crystal  system  theory  remark  result
free-standing (101)-oriented anatase TiO2 film (I41/amd, 6 cation layers thick)  2×1 cell with bare faces: 1 Ge substituted for Ti, 39 Å² cell, dopant layer = outermost cation layer  one-shot HSE06 on r2SCAN+rVV10 orbitals and geometries  not checked against measurements; one-shot gaps come out too wide in this compound; the k-mesh can miss a band edge  electron affinity (face near the dopants) 4.37 eV; electron affinity (far face) 4.26 eV; calculated band gap (counting any surface states) 4.1 eV
unsupported (100) nanosheet of 6 cation layers taken from the Pbcn polymorph of GeO2 (isostructural with α-PbO2)  indexing cell 4.3 Å × 5.3 Å × 4.8 Å, H2O uptake of 1 per 25 Å² per side  r2SCAN+rVV10  not checked against measurements; sensitive to the arrangement of H; the k-mesh can miss a band edge  electron affinity (from the bulk band edge, mean of both faces) 5.33 eV
free-standing rutile (P42/mnm) TiO2(110) slab with 6 cation layers  2×1 cell with bare faces: 2 Lu substituted for Ti, 1 V_O, 38 Å² cell, dopant layer = 2nd cation layer from the surface  one-shot HSE06 on r2SCAN+rVV10 orbitals and geometries  not checked against measurements; one-shot gaps come out too wide in this compound; the k-mesh can miss a band edge; 4f levels left out  electron affinity (face near the dopants) 4.60 eV; electron affinity (far face) 4.33 eV; calculated band gap (counting any surface states) 4.0 eV
a free-standing (112) film of 8 cation layers cut from tetragonal (P42/nmc) ZrO2  indexed on a 3.6 × 3.6 × 5.2 Å cell, bare  one-shot HSE06 on r2SCAN+rVV10 orbitals and geometries  not checked against measurements; it may have no barrier to the lower form; only metastable; the k-mesh can miss a band edge  electron affinity (from the bulk band edge, mean of both faces) 2.01 eV
t-HfO2 (112) slab in vacuum (P42/nmc, 8 cation layers)  indexing cell 3.6 Å × 3.6 Å × 5.2 Å, HCl uptake of 3 per 36 Å² per side  one-shot HSE06 on r2SCAN+rVV10 orbitals and geometries  not checked against measurements; it may have no barrier to the lower form; sensitive to the arrangement of H; only metastable; the k-mesh can miss a band edge  electron affinity (from the bulk band edge, face with the higher vacuum level) 3.35 eV; electron affinity (from the bulk band edge, face with the lower vacuum level) 3.20 eV